With DFT (r2SCAN), we obtain for a neutral hafnium-site vacancy (next to 6 Hf, 1 Sc and 5 Zr) in Zr4Hf4Sc3 [P-1, No. 2] (44-atom supercell) a density of electronic states g(E) within roughly 0.4 eV on either side of the Fermi level of 1.278 states/eV per atom. With r2SCAN+SOC, we obtain for a neutral Au-on-Sn antisite (site 3 of 4) in Au7CuSn8 [P-3m1] (48-atom cell, from the pure elements) (remark: doubtful: it includes the strain energy of another functional's geometry) a formation enthalpy of 0.4 eV. With optPBE-vdW, we obtain for the (10-10) surface of NiSn3 [P63/m] (12.2 Å film) an electron work function of 4.3 eV. With r2SCAN+D3(BJ)-ATM, we obtain for the (001) surface of Ru6Al5P [Immm] (6.3 Å film) an electron work function of 4.7 eV. With HSEsol, we obtain for a (100)-oriented MgSbSe2I surface [C2/m, No. 12] (19.8 Å thick layer) an E_vac − E_VBM of 5.9 eV. With PET-OMAD-S (machine-learned potential), we obtain for Sr5Ca [P-62m] a G_VRH of 6.46 GPa, a polycrystalline Young's modulus (Hill) of 16.55 GPa, an elastic stiffness c11 of 21.19 GPa, an elastic stiffness c12 of 11.47 GPa, an elastic stiffness c13 of 4.74 GPa and an elastic stiffness c33 of 28.67 GPa. Calculations on Sn2Pb2SeSTe2 [Pmm2, No. 25] with PET-OMAD-S (machine-learned potential) yield a frequency of the highest optical mode at Γ in the computed cell of 160.6 cm-1. Calculations on antimony at the tellurium position in HgCu2SiSe2Te2 [C2, No. 5] (sublattice concentration 1/8) with MACE-MPA-0 (machine-learned potential) yield a ΔE_sub of 0.6 eV.